Crystal; Functional; Remark; Result
O2 on the Re(0001) surface with 3/4 monolayer of preadsorbed oxygen; the mean of r2SCAN and BEEF-vdW; a saddle wasn't confirmed; "O2 dissociation barrier 0.12 eV; O2 dissociative adsorption energy -6.06 eV; work function before O2 arrives 6.48 eV"
O2 on the Zr(0001) surface with 1/4 monolayer of preadsorbed oxygen; the mean of r2SCAN and BEEF-vdW; -; "O2 dissociation barrier 0.00 eV; O2 dissociative adsorption energy -11.5 eV; work function before O2 arrives 4.13 eV"
O2 on Nb(110) precovered with 1/2 ML O under -2% strain; PET-MAD (a learned potential); -; "O2 dissociation barrier 0.00 eV; O2 dissociative adsorption energy -10.4 eV"
O2 on Pt(111) precovered with 1/2 ML O under +2% strain; r2SCAN (our DFT code); -; "O2 dissociation barrier 1.3 eV; O2 dissociative adsorption energy -0.622 eV; work function before O2 arrives 6.08 eV"
O2 on O-precovered Os(0001) (θO = 3/8 ML, O away from the pair); PET-MAD (a learned potential); -; "O2 dissociation barrier 0.00 eV; O2 dissociative adsorption energy -5.88 eV"
O2 on a one-atom-thick Os overlayer on Zn(0001) (strained by +8%, O adatoms at 3/4 ML); PET-MAD (a learned potential); -; "O2 dissociation barrier 0.00 eV; O2 dissociative adsorption energy -4.91 eV"
O2 on Ni(111), with oxygen at 1/2 ML; HSE06 (VASP); -; "O2 dissociation barrier 2.8 eV; O2 dissociative adsorption energy 0.658 eV; work function before O2 arrives 6.93 eV"
O2 on pristine Cu(111); the mean of r2SCAN and BEEF-vdW; -; "O2 dissociation barrier 0.00 eV; O2 dissociative adsorption energy -2.83 eV; work function before O2 arrives 4.88 eV"